Simulation summary

Q: What does PBEsol give for a freestanding sheet of ordered MgI1.25Br0.75 (remark: doubtful: the cell and its end members may not have kept one structure)?
A: The E_mix (reference: MgI2 and MgBr2 sheets of the same type) is 10.17 meV/atom.

Q: What does SevenNet-l3i5 (machine-learned potential) give for a freestanding sheet of ordered MgI0.75Br1.25 (remark: doubtful: the cell and its end members may not have kept one structure)?
A: The E_mix (reference: MgI2 and MgBr2 sheets of the same type) is 13.40 meV/atom.